Simulation summary

When MoCl5 on the Si0.5Ge0.5(100) surface bearing OH on Si and H on Ge of every dimer in the alternate-side configuration (coverage 0.82 per nm², intact) is calculated with r2SCAN+rVV10 (remark: the gap nearly closes, so it's sensitive to the cell and method; one random arrangement of the alloy), the length of the shortest adsorbate-to-surface Mo-H bond is 1.96 angstrom, the shortest hydrogen bond donated by surface O-H groups, H···Cl distance is 2.20 angstrom and the largest Mo-Cl bond length change upon adsorption is 0.169 angstrom.